The Cl_Te defect (site 2 of 2) in ordered PtSSe0.5Te0.5 [P3m1] (1 in 6) was studied in rVV10, where its substitution energy equals -0.26 eV.
Within r2SCAN, the Ca_K defect (site 1 of 2) in K2BaSnI6 [R3] (1 in 6) is found to have a substitution energy of 0.20 eV.
The P_Se defect (site 1 of 3) in TaW3S2Se6 [P-6m2] (1 in 18) was studied in HSE06+D3(BJ), where its substitution energy equals 1.57 eV.
Pt substituting for Ir in Ca2La2Ir [P2/m] (1 in 6) was studied in MACE-MPA-0 (machine-learned potential), where its substitution energy equals -0.69 eV.
Cr substituting for Sb in rhombohedral Sb2Te3 [R-3m] (1 in 14) was studied in rVV10, where its substitution energy equals 0.29 eV.
Within vdW-DF2, the Zn_Cu defect in HfCuAl5 [P4/mmm] (1 in 4) (remark: doubtful: it includes the strain energy of another functional's geometry) is found to have a substitution energy of 1.01 eV.
The Mo_Zr defect (3-fold site) in Zr3C2Sn [P63/mmc] (1 in 18) was studied in PBEsol (remark: doubtful), where its substitution energy equals 1.94 eV.
Within HSE06, the O_F defect (site 2 of 3) in CaCrF5 [C2/c] (1 in 20) is found to have a substitution energy of 3.10 eV.
Within SevenNet-l3i5 (machine-learned potential), the W_Nb defect in NbCo4Ni [F-43m] (1 in 4) is found to have a substitution energy of 0.74 eV.
The O_N defect in BaCo2N2 [I4/mcm] (1 in 12) was studied in optB86b-vdW (remark: doubtful: it includes the strain energy of another functional's geometry), where its substitution energy equals -1.37 eV.
Within r2SCAN+D3(BJ), the F_O defect (site 8 of 9) in Al2O3 (aluminum oxide) [Pm] (1 in 18) is found to have a substitution energy of 3.12 eV.
Within r2SCAN+SOC, the P_S defect in Sc5Sb3S [P-31m] (1 in 6) (remark: doubtful: it includes the strain energy of another functional's geometry) is found to have a substitution energy of 1.23 eV.
Within r2SCAN, the Au_Ti defect (15-fold site) in Ti5Ge3 [P63/mcm] (1 in 20) is found to have a substitution energy of 1.51 eV.
Within PBEsol, the Ga_Si defect (site 2 of 2) in Ti2Si2MoC5 [R3m] (1 in 8) is found to have a substitution energy of 1.28 eV.
Within PET-OMAD-S (machine-learned potential), the Mg_In defect (site 1 of 2) in Pt12PdIn3 [P4/mmm] (1 in 6) is found to have a substitution energy of -0.74 eV.
Within r2SCAN+rVV10, Ga substituting for V in MgVO3 [Cmcm] (1 in 6) is found to have a substitution energy of 3.06 eV.
Within PET-OMAD-S (machine-learned potential), the Se_N defect (site 2 of 2) in hexagonal ditantalum nitride [P-31m] (1 in 9) is found to have a substitution energy of 5.31 eV.
The Bi_Se defect (site 2 of 2) in Cu2CdSnSSe3 [Cm] (1 in 12) was studied in HSE06 (remark: doubtful: it includes the strain energy of another functional's geometry), where its substitution energy equals 2.24 eV.
The Mo_Cu defect in rhombohedral β-CuCNS (1 in 8) was studied in r2SCAN, where its substitution energy equals 3.31 eV.
The Zn_Ga defect (site 4 of 5) in ordered In0.375Ga0.625P0.875As0.125 [Pmm2] (1 in 10) was studied in r2SCAN+rVV10, where its substitution energy equals 0.83 eV.
Within PET-OMAD-S (machine-learned potential), Sc substituting for Ca in CaZnPtGe2 [I-4m2] (1 in 5) is found to have a substitution energy of 0.35 eV.
The Ir_Co defect (3-fold site) in Co5B2Si [Fmmm] (1 in 20) was studied in PET-OMat-S (machine-learned potential), where its substitution energy equals 0.30 eV.
The Cd_In defect (site 1 of 3) in ordered In0.6Ga0.4P [Cm] (1 in 9) was studied in PBEsol, where its substitution energy equals 0.94 eV.
The Ge_Zn defect in wurtzstannite copper zinc silicon selenide (1 in 4) was studied in r2SCAN+rVV10 (remark: doubtful: it includes the strain energy of another functional's geometry), where its substitution energy equals 1.97 eV.